According to AM05, a gold atom occupying a nickel lattice site in ScNi₂Al₃ in P6₃/mmc, no. 194 (1 of 16 replaced) has a density of states N(E) averaged over approximately EF ± 0.4 eV of 0.441 states/eV per atom.

According to vdW-DF3-opt2, Ca₄Ag₂CN in Amm2, no. 38 has a density of states N(E) averaged over approximately EF ± 0.4 eV of 0.407 states/eV per atom.

According to optB88-vdW, a lanthanum atom occupying an yttrium lattice site (next to 3 As and 3 Bi) in Y₆As₂SbBi₃ in P1̄, no. 2 (1 of 18 replaced) has a density of states N(E) averaged over approximately EF ± 0.4 eV of 0.176 states/eV per atom.

At the AM05 level, Mn₄VPtC₂ in Immm, no. 71 shows a density of states N(E) averaged over approximately EF ± 0.4 eV of 1.011 states/eV per atom.

According to DFT (PBEsol), a cobalt atom occupying an iridium lattice site (8-fold site) in Ir₂PtNiAl₄ in P4mm, no. 99 (1 of 8 replaced) has a density of states N(E) averaged over approximately EF ± 0.4 eV of 0.314 states/eV per atom.

According to r2SCAN+rVV10, orthorhombic LaTiO₃ (remark: doubtful) has a density of states N(E) averaged over approximately EF ± 0.4 eV of 0.481 states/eV per atom.

At the r2SCAN+SOC level, Ga substituting for Sn in SnGe3 in I-42d (1 in 8) shows a density of states N(E) averaged over approximately EF ± 0.4 eV of 0.126 states/eV per atom.

According to r2SCAN+SOC, a palladium atom occupying a germanium lattice site in Hf₂Ge in I4/mcm, no. 140 (25% Pd-doped) has a density of states N(E) averaged over approximately EF ± 0.4 eV of 0.646 states/eV per atom.

According to WC, a cadmium atom occupying a calcium lattice site in CaMgY₂Au₄ in R3̄m, no. 166 (1 of 4 replaced) has a density of states N(E) averaged over approximately EF ± 0.4 eV of 0.549 states/eV per atom.

At the optB88-vdW level, a neutral Sb vacancy (9-fold site) in Zr2GaSb3 in P-4m2 (24-atom cell) shows a density of states N(E) averaged over approximately EF ± 0.4 eV of 0.493 states/eV per atom.

At the DFT (r2SCAN) level, a fluorine atom occupying an oxygen lattice site (next to 2 Zr) in Ba₃Zr₂TaO₉ in P3̄m1, no. 164 (1 of 18 replaced) shows a density of states N(E) averaged over approximately EF ± 0.4 eV of 0.223 states/eV per atom.

According to hybrid DFT (HSE06), a neutral nitrogen interstitial in LaY₄Se₅ in R3̄m, no. 166 (supercell size: 30 atoms) has a density of states N(E) averaged over approximately EF ± 0.4 eV of 0.374 states/eV per atom.

According to DFT (LDA), a phosphorus atom occupying an oxygen lattice site in La₅Sn₃O in P6₃/mcm, no. 193 (1 of 4 replaced) has a density of states N(E) averaged over approximately EF ± 0.4 eV of 0.713 states/eV per atom.

According to vdW-DF3-opt2, a neutral missing germanium atom (site 3 of 7) in SnGe₁₃ in Imm2, no. 44 (supercell size: 28 atoms) (remark: doubtful: a label or description may not fit the structure that was computed) has a density of states N(E) averaged over approximately EF ± 0.4 eV of 0.233 states/eV per atom.

At the DFT (PBEsol) level, WRuCuNi in Pmmm, no. 47 shows a density of states N(E) averaged over approximately EF ± 0.4 eV of 0.727 states/eV per atom, a G_Hill of 97.15 GPa, a Young's modulus E in the Hill approximation of 260.2 GPa, a mixing enthalpy with respect to P4/mmm WRuNi₂ and P4/mmm WRuCu₂ of 6.886 meV per atom, a ν_VRH of 0.339 and a vL (polycrystal) of 5.473 km s⁻¹.

At the GFN1-xTB (tight binding) level, an aluminum atom occupying a silicon lattice site (site 4 of 5) in GeSi₅C₆ in Cm, no. 8 (4% Al-doped) shows a density of states N(E) averaged over approximately EF ± 0.4 eV of 0.072 states/eV per atom.

According to DFT (LDA), a bismuth atom occupying a germanium lattice site (5-fold site) in ZrNi₂Ge₃ in I4/mmm, no. 139 (1 of 12 replaced) has a density of states N(E) averaged over approximately EF ± 0.4 eV of 0.442 states/eV per atom.

At the DFT (PBEsol) level, a rhenium atom occupying a manganese lattice site in Zr₂MnCu in P4/mmm, no. 123 (1 of 8 replaced) shows a density of states N(E) averaged over approximately EF ± 0.4 eV of 0.896 states/eV per atom.

According to DFT (PBEsol), V₃WMo₄ in P4/mmm, no. 123 has a density of states N(E) averaged over approximately EF ± 0.4 eV of 0.630 states/eV per atom.

At the BEEF-vdW level, ordered Ge₀.₅Si₅.₅C in R3m, no. 160 shows a density of states N(E) averaged over approximately EF ± 0.4 eV of 0.075 states/eV per atom.

At the r2SCAN+rVV10 level, an indium atom occupying a hafnium lattice site in Hf₄Co₇Ge₆ in Im3̄m, no. 229 (1 of 8 replaced) shows a density of states N(E) averaged over approximately EF ± 0.4 eV of 0.467 states/eV per atom.

At the MS1 level, O substituting for N in Ba3CrN3 in P63/m (1 in 12) shows a density of states N(E) averaged over approximately EF ± 0.4 eV of 0.148 states/eV per atom, a spin polarization around the Fermi energy of -5.47 %, a cell spin magnetic moment of 1.336 Bohr magnetons and a largest on-site spin moment of 0.844 Bohr magnetons.

According to hybrid DFT (HSE06), NbNiSi in Imma, no. 74 has a density of states N(E) averaged over approximately EF ± 0.4 eV of 0.455 states/eV per atom.

At the r2SCAN+rVV10 level, a nitrogen atom occupying a sulfur lattice site (next to 4 Sc and 2 Sn) in Sc₂SnS₄ in P4/mmm, no. 123 (12.5% N-doped) shows a density of states N(E) averaged over approximately EF ± 0.4 eV of 0.251 states/eV per atom.